DFT results

According to GGA-PBE, ordered ZnTe0.5S0.5 (#115) has a mean atomic volume of 25 A^3/atom.
At the DFT-LDA level, HfSn3O8 (#10) shows a mean atomic volume of 12 A^3/atom.
According to revPBE, Na4CdTl3 (#115) (-2% biaxial strain in the (100) plane) has a mean atomic volume of 28 A^3/atom.
At the GGA-PBE level, K2TlGaBr6 (#225) shows a mean atomic volume of 37 A^3/atom.